DFT results

Compound, Space group, Case, Theory, Valence band maximum below the vacuum level [eV], experiment
Cu2GaAlSe2S2, C2, "(001) surface, ending in CuGaSe2 over CuAlS2, from the bulk band edges", DFT (r2SCAN), 5.3, -
cubic PbTiO3, Pm-3m, "(210) surface, ending in half a plane of PbO over TiO2, from the bulk band edges", hybrid DFT (HSE06), 5.8, PbTiO3 (P4mm): ionisation energy 6.9 eV (valence band maximum relative to vacuum)
CsV(SO4)2 (10-10), "P-3, no. 147", "terminated by O over SO, from the bulk band edges", r2SCAN+U, 6.8, -
In3AlSb4 (101), "I-42m, no. 121", "terminated by half a plane of Sb over In, from the bulk band edges", hybrid DFT (HSE06), 4.5, -
CaMnSn (100), "P4/nmm, no. 129", "terminated by CaMnSn over CaMnSn, from the bulk band edges", DFT (r2SCAN), 3.6, -
KNOF2 (001), "Pnma, no. 62", "terminated by O over K, from the bulk band edges", DFT (r2SCAN), 6.8, -
LiBeP, P4/nmm, "(100) surface, ending in LiBeP over LiBeP, from the bulk band edges", hybrid DFT (HSE06), 4.8, -
Hf2N2S (001), "Immm, no. 71", "terminated by half a plane of S over Hf, from the bulk band edges", DFT (r2SCAN), 6.5, -
MgBe2Se3, Cc, "(33-1) surface, ending in Se over MgBe2Se, from the bulk band edges", DFT (r2SCAN), 6.2, -
Hf2Ru3Sb2 (01-12), "R3m, no. 160", "terminated by half a plane of Ru over 2 Hf, from the bulk band edges", hybrid DFT (HSE06), 3.6, -
CdSb2, Pna21, "(010) surface, ending in Cd over Sb and Sb, from the bulk band edges", r2SCAN+rVV10, 4.4, -
CoFeO(PO4), Pnma, "(100) surface, ending in O over Fe, from the bulk band edges", r2SCAN+U, 8.2, -